When the 8 O atoms (those within 4 Å of the defect) at interstitial H (charge -1; as H on metal; nearest metals Zn at 1.7 Å, In at 1.9 Å, In at 3.4 Å, Zn at 3.5 Å and Ga at 3.5 Å) in a-InGaZnO4 at a low density of 4.75 g/cm³ is calculated with r2SCAN (remark: not checked against measurements; a learned potential made the glass; usually not the lowest form at this charge; includes a lasting rearrangement of the glass; without the cell's charged background, about 0.2 eV higher per unit of positive charge), the initial-state contribution to the mean oxygen 1s binding-energy shift from the same atoms in the absence of the defect is -0.21 eV.